Simulation summary

[rVV10] rhombohedral AsSe₂ [No. 166]: cell volume per atom = 24 A^3/atom
[HSE06+D3(BJ)] triclinic C₁₀H₆Cl₂N₂O₄ [No. 2], +2% biaxial strain in the (001) plane, other dimensions held: theoretical lowest direct band-gap energy E_dir = 2.470 eV, E_strained − E_unstrained = 0.567 meV per atom, average in-plane stress (tensile positive) = 0.355 GPa
[r2SCAN meta-GGA] triclinic Rh₄Co₆NiRu intermetallic [No. 2] (remark: doubtful): formation energy from the elements = 0.1 eV per atom
[DFT (PBEsol)] LaCoSn6 [P4/mmm]: cell volume per atom = 26 A^3/atom
[DFT (PBEsol)] CaC2-type strontium carbide: static dielectric constant κ = 10
[DFT (PBEsol)] orthorhombic Mn₃Co₂PtNi₂ intermetallic [No. 42], +2.4% biaxial strain in the (001) plane, other dimensions held (remark: doubtful): average DOS within approximately ±0.4 eV of the Fermi level = 1.184 states/eV per atom, max. atomic spin moment ms = 3.014 μB, E_strained − E_unstrained = 18.09 meV per atom, average in-plane stress (tensile positive) = 9.799 GPa
[DFT (PBEsol)] In5B2P5As2 [Imm2]: theoretical bandgap = 0.0 eV
[r2SCAN meta-GGA] hexagonal Au₉InSn₂ intermetallic [No. 187], -1.5% biaxial strain in the (0001) plane: strain component in the direction normal to (0001) = 1.983 %